Calculated properties

Crystal & Symmetry & Functional & Volume [A^3/atom] \\
\hline
rhombohedral Hf1 O3 Pd1 & R$\bar{3}$, rhombohedral & PET-OMat-S (machine-learned potential) & 12.8 \\